DFT results

We ran PBE0-D3(BJ)//ωB97X-D3(BJ) on gaseous MoCpBr2⁻ (triplet, anion of: dibromo(cyclopentadienyl)molybdenum) and found that its electronic energy of the quintet relative to the triplet is 0.18 eV. When gaseous MoO(NMe2)⁻ (triplet, anion of: (dimethylamido)oxomolybdenum) is calculated with PBE0-D3(BJ)//ωB97X-D3(BJ), the electronic energy of the quintet relative to the triplet is 0.06 eV. When gaseous TaCl (name: tantalum monochloride) is calculated with PBE0-D3(BJ)//ωB97X-D3(BJ) (remark: a ground state's spin is unsure), the electronic energy of the quintet relative to the triplet is -0.12 eV. We ran r2SCAN-D4//ωB97X-D3(BJ) on gaseous V(OiPr)2⁻ (triplet, anion of: diisopropoxovanadium) and found that its electronic energy of the quintet relative to the triplet is 0.15 eV. When gaseous TaMe2⁻ (triplet, anion of: dimethyltantalum) is calculated with ωB97M-V//ωB97X-D3(BJ) (remark: a ground state's spin is unsure), the electronic energy of the quintet relative to the triplet is 0.52 eV. We ran PBE0-D3(BJ)//ωB97X-D3(BJ) on gaseous WCp(NO) (name: (cyclopentadienyl)(nitrosyl)tungsten) (remark: a ground state's spin is unsure) and found that its electronic energy of the quintet relative to the triplet is 0.13 eV and its electronic energy of the singlet relative to the triplet is 0.17 eV. When gaseous W(CO)(PH3) (name: carbonyl(phosphine)tungsten) is calculated with ωB97M-V//ωB97X-D3(BJ), the electronic energy of the quintet relative to the triplet is 0.23 eV. We ran ωB97M-V//ωB97X-D3(BJ) on gaseous Mo(CO)(PH3) (name: carbonyl(phosphine)molybdenum) (remark: a ground state's spin is unsure; the neutral has a lower form) and found that its electronic energy of the quintet relative to the triplet is 0.09 eV. We ran B2GP-PLYP-D3(BJ)//ωB97X-D3(BJ) on gaseous RuS2 (name: ruthenium disulfide) (remark: a ground state's spin is unsure) and found that its electronic energy of the quintet relative to the triplet is 0.20 eV. When gaseous RhOBr (name: bromooxorhodium) is calculated with PBE0-D3(BJ)//ωB97X-D3(BJ), the electronic energy of the quintet relative to the triplet is 0.43 eV. We ran r2SCAN-D4//ωB97X-D3(BJ) on gaseous FeH(CO)2⁺ (triplet, cation of: dicarbonylhydridoiron) (remark: a ground state's spin is unsure; a structure keeps a stray imaginary mode) and found that its electronic energy of the quintet relative to the triplet is 0.54 eV. We ran ωB97M-V//ωB97X-D3(BJ) on gaseous Fe(CO)(NO)⁺ (triplet, cation of: carbonyl(nitrosyl)iron) (remark: a ground state's spin is unsure; spin-contaminated) and found that its electronic energy of the quintet relative to the triplet is 0.34 eV. We ran r2SCAN-D4//ωB97X-D3(BJ) on gaseous RuCl3⁺ (triplet, cation of: ruthenium trichloride) and found that its electronic energy of the quintet relative to the triplet is 0.11 eV. We ran PBE0-D3(BJ)//ωB97X-D3(BJ) on gaseous Ru(acac)⁺ (triplet, cation of: (acetylacetonato)ruthenium) and found that its electronic energy of the quintet relative to the triplet is 0.37 eV. We ran B2GP-PLYP-D3(BJ)//ωB97X-D3(BJ) on gaseous Ru(dmpd)⁻ (triplet, anion of: (2,4-dimethylpentadienyl)ruthenium) and found that its electronic energy of the quintet relative to the triplet is 0.64 eV. When gaseous WCl2(OH)⁻ (triplet, anion of: dichloro(hydroxo)tungsten) is calculated with B2GP-PLYP-D3(BJ)//ωB97X-D3(BJ) (remark: a ground state's spin is unsure), the electronic energy of the quintet relative to the triplet is 0.15 eV.